First-principles data

- TiAl3 (space group I4/mmm), S trapped at a vacancy of Ti, S next to 3 Ti and 9 Al, one Al atom moved from its own site to a site of Ti: r2SCAN S vibrational energy ħω (lowest of three modes, frozen host lattice) 24 meV, second-lowest of the three local vibrational mode energies of S (host atoms fixed) 30 meV, highest vibrational mode energy ħω of S (host atoms fixed) 31 meV